Calculated properties

## trigonal Sn2BO3Br (space group P321, trigonal)
HSE06 results
elastic constant C33: 38.38 GPa
elastic constant C44: 14.13 GPa
Poisson's ratio (Hill average): 0.298
longitudinal speed of sound in a polycrystal: 3.551 km/s
transverse speed of sound in a polycrystal: 1.906 km/s
elastic Debye temperature: 234.6 K

## Hf4Mo3 (space group R-3m)
r²SCAN results
elastic constant C33: 158.8 GPa
elastic constant C44: 52.90 GPa
Poisson's ratio (Hill average): 0.395
longitudinal speed of sound in a polycrystal: 3.855 km/s
transverse speed of sound in a polycrystal: 1.607 km/s
elastic Debye temperature: 203.5 K